Compound & Symmetry & System & Theory & Result & experimental value \\
\hline
Na$_{2}$Mn$_{2}$GaTe$_{5}$ & C2 & (201)-oriented surface & r2SCAN & surface energy 0.3 J/m^2 & - \\
VSCl & Cc & - & r2SCAN+rVV10 & bulk modulus K 35 GPa & - \\
Cs2MnVSe4 & P4222 & - & r2SCAN+rVV10 & average volume per atom 32 Å3/atom & - \\
In4Sb3As & P-43m & (331) surface & r2SCAN+rVV10 & surface energy 0.7 J/m^2 & - \\
copper(II) titanate & Cc & - & r2SCAN+U & maximum local moment m$_{max}$ 0.64 μ_B; net magnetization 0.00 T; energetic preference for ferromagnetism over the lowest-lying alternative ordering -14 meV per magnetic atom & - \\
RhSCl & P3m1 & - & a photovoltaic cell's simulation (drift-diffusion, with HSE06's gap and AMSET on r2SCAN's bands) & η$_{PV}$ (405 nm laser illumination) 56.5 %; J–V curve fill factor at a laser wavelength of 405 nm 89 %; short-circuit current per unit incident power under 405 nm laser illumination 326 mA/W; open-circuit voltage under 405 nm laser illumination 1.94 V & - \\
Al2Se3 & P2/m & - & r2SCAN+rVV10 & ΔE$_{f}$ -0.9 eV/atom & Al2Se3 (phase not stated): formation enthalpy = -135 kcal/mol (298 K) \\
In$_{2}$GeSe$_{5}$ & P2$_{1}$/c & - & r2SCAN+rVV10 & ΔE$_{f}$ -0.5 eV/atom & - \\